Calculated properties

Nb4GeC3 (P-43m, No. 215) / PET-OMat-S (machine-learned potential) / C11: 185.2 GPa / C12: 134.3 GPa / C44: -98.65 GPa
β-titanium / optB86b-vdW (remark: doubtful: the cell is unstable against strain in DFT) / C11: 99.09 GPa / C12: 117.1 GPa / C44: 39.25 GPa
PbMg4P2As2 (P4/mmm, No. 123) / MACE-MPA-0 (machine-learned potential) / C11: 71.38 GPa / C12: 36.92 GPa / C13: 31.24 GPa / C33: 56.90 GPa / C44: -25.54 GPa
strontium yttrium ruthenate (R-3, No. 148) / MACE-MPA-0 (machine-learned potential) / C11: 200.6 GPa / C12: 126.6 GPa / C13: 91.61 GPa / C33: 185.5 GPa / C44: -12.30 GPa
magnesium hafnate (P4mm, No. 99) / DFT (PBEsol) (remark: doubtful: the cell is unstable against strain in DFT) / C11: 223.8 GPa / C12: 29.57 GPa / C13: 96.41 GPa / C33: 120.1 GPa / C44: -90.29 GPa
NbWSrCsO6 (F-43m, No. 216) / SevenNet-l3i5 (machine-learned potential) / C11: -1866 GPa / C12: 1141 GPa / C44: 46.59 GPa
pyrite-type PdS2 (Pa-3) / PET-OMat-S (machine-learned potential) (remark: doubtful: the cell is unstable against strain in DFT) / C11: 89.18 GPa / C12: 90.55 GPa / C44: 26.77 GPa
PbCdGeSe4 (I-4) / PET-MAD-S 1.6 (machine-learned potential) / C11: 35.99 GPa / C12: 16.10 GPa / C13: 13.85 GPa / C33: 17.05 GPa / C44: 4.29 GPa
W3Nb (Pm-3m, No. 221), on the lattice of NbZn3 / PET-OMat-S (machine-learned potential) / C11: 140.8 GPa / C12: 508.0 GPa / C44: -70.52 GPa
gallium bismuthide (P4/mmm, No. 123) / PET-MAD-S 1.6 (machine-learned potential) / C11: 84.38 GPa / C12: 45.39 GPa / C13: 39.99 GPa / C33: 48.77 GPa / C44: 11.69 GPa
TaGe (F-43m, No. 216) / DFT (PBEsol) (remark: doubtful: the cell is unstable against strain in DFT) / C11: 103.9 GPa / C12: 93.62 GPa / C44: -15.87 GPa
CrAuS2 (P-3m1, No. 164) / PET-OMat-S (machine-learned potential) / C11: 117.2 GPa / C12: 67.08 GPa / C13: 71.32 GPa / C33: 118.1 GPa / C44: -49.14 GPa
LaYSc2O6 (P3m1) / SevenNet-l3i5 (machine-learned potential) / C11: 188.4 GPa / C12: 140.8 GPa / C13: 73.24 GPa / C33: 121.9 GPa / C44: 57.17 GPa
PbBeS2 (R-3m) / SevenNet-l3i5 (machine-learned potential) / C11: 42.83 GPa / C12: 95.06 GPa / C13: 45.09 GPa / C33: 153.5 GPa / C44: 30.44 GPa
MnMgAs2 (R3m, No. 160) / PET-OMat-S (machine-learned potential) / C11: 66.48 GPa / C12: 65.57 GPa / C13: 28.71 GPa / C33: 44.31 GPa / C44: -0.38 GPa
ordered PbS0.5Se0.5 (P-4m2, No. 115) / DFT (PBE) / C11: 29.76 GPa / C12: 38.84 GPa / C13: 31.66 GPa / C33: 34.85 GPa / C44: -4.92 GPa
Pb2K2PSb (P3m1, No. 156), on the lattice of K2Sn2PSb / DFT (PBE) (remark: doubtful) / C11: 20.67 GPa / C12: 46.23 GPa / C13: 16.93 GPa / C33: 29.72 GPa / C44: 12.10 GPa
AgSbO3 (R-3), on the lattice of NaSbO3 / DFT (PBEsol) / C11: 227.4 GPa / C12: 142.4 GPa / C13: 98.06 GPa / C33: 112.4 GPa / C44: -4.69 GPa
InBN2 (P3m1, No. 156) / PET-OMAD-S (machine-learned potential) (remark: doubtful: the cell is unstable against strain in DFT) / C11: 104.5 GPa / C12: 244.0 GPa / C13: 110.1 GPa / C33: 546.0 GPa / C44: 62.24 GPa
Fe2Co3Pd3 (P-4m2) / SevenNet-l3i5 (machine-learned potential) (remark: doubtful: it relaxed to a cell whose proportions differ from the given one's by over 8%) / C11: 213.3 GPa / C12: 215.6 GPa / C13: 149.0 GPa / C33: 206.0 GPa / C44: 35.52 GPa
HgPbS2 (R-3m, No. 166) / DFT (PBEsol) (remark: doubtful: the cell is unstable against strain in DFT) / C11: 88.68 GPa / C12: 68.45 GPa / C13: 55.62 GPa / C33: 90.35 GPa / C44: 6.68 GPa
rock-salt titanium nitride / DFT (PBE) (remark: doubtful) / C11: 577.1 GPa / VRH Poisson's ratio: 0.227 / longitudinal wave velocity of the polycrystalline aggregate: 9.891 km/s [experimental value: C11 = 625 GPa (cubic), Poisson's ratio = 0.19 (cubic), longitudinal speed of sound = 9.4 km/s (Brillouin scattering)]
W2Cr (P-3m1) / MACE-MPA-0 (machine-learned potential) / C11: 274.1 GPa / C12: 262.7 GPa / C13: 200.2 GPa / C33: 363.3 GPa / C44: -22.63 GPa
alpha-cristobalite GeO2 (P41212) / DFT (PBEsol) (remark: doubtful) / C11: 42.08 GPa